First-principles data

alpha-quartz SiO2 (P3221), interstitial N, net spin 1 μB at charge 0 and 0 μB at charge -1; HSE06 (remark: such values missed their lab check); Franck–Condon relaxation energy in charge state 0 after a vertical transition from charge state -1: 2.50 eV; Huang–Rhys factor on the q = 0 potential energy surface, starting from the q = -1 structure: 95; effective phonon frequency ħΩ for charge state 0 in the 0/-1 configuration coordinate diagram: 24 meV; Franck–Condon relaxation energy in charge state -1 after a vertical transition from charge state 0: 2.06 eV; Huang–Rhys factor on the q = -1 potential energy surface, starting from the q = 0 structure: 54; effective phonon frequency ħΩ for charge state -1 in the 0/-1 configuration coordinate diagram: 34 meV
beta-silicon nitride (P6₃/m), Fe interstitial defect (Feᵢ), overall spin moment 3 μB when the defect charge is -1, 2 μB when it is -2, metastable arrangement when it is -1; HSE06 (remark: such values missed their lab check); Franck–Condon relaxation energy in charge state -1 after a vertical transition from charge state -2: 1.28 eV; Huang–Rhys factor on the q = -1 potential energy surface, starting from the q = -2 structure: 32; effective phonon frequency ħΩ for charge state -1 in the -1/-2 configuration coordinate diagram: 35 meV; Franck–Condon relaxation energy in charge state -2 after a vertical transition from charge state -1: 1.22 eV; Huang–Rhys factor on the q = -2 potential energy surface, starting from the q = -1 structure: 29; effective phonon frequency ħΩ for charge state -2 in the -1/-2 configuration coordinate diagram: 37 meV
gallium arsenide, Re atom occupying a Ga lattice site (Re_Ga), overall spin moment 1 μB when the defect charge is +1, 0 μB when it is 0; DD-r2SCAN (remark: such values missed their lab check); Franck–Condon relaxation energy in charge state +1 after a vertical transition from charge state 0: 0.07 eV; Huang–Rhys factor on the q = +1 potential energy surface, starting from the q = 0 structure: 3.0; effective phonon frequency ħΩ for charge state +1 in the +1/0 configuration coordinate diagram: 21 meV; Franck–Condon relaxation energy in charge state 0 after a vertical transition from charge state +1: 0.07 eV; Huang–Rhys factor on the q = 0 potential energy surface, starting from the q = +1 structure: 3.0; effective phonon frequency ħΩ for charge state 0 in the +1/0 configuration coordinate diagram: 21 meV
diamond cubic Si (Fd-3m), vacancy of Si next to interstitial Li, net spin 2 μB at charge -1 and 1 μB at charge -2; HISS (remark: the spin is unsure; such values missed their lab check); Franck–Condon relaxation energy in charge state -1 after a vertical transition from charge state -2: 0.20 eV; Huang–Rhys factor on the q = -1 potential energy surface, starting from the q = -2 structure: 8.5; effective phonon frequency ħΩ for charge state -1 in the -1/-2 configuration coordinate diagram: 24 meV; Franck–Condon relaxation energy in charge state -2 after a vertical transition from charge state -1: 0.20 eV; Huang–Rhys factor on the q = -2 potential energy surface, starting from the q = -1 structure: 8.0; effective phonon frequency ħΩ for charge state -2 in the -1/-2 configuration coordinate diagram: 25 meV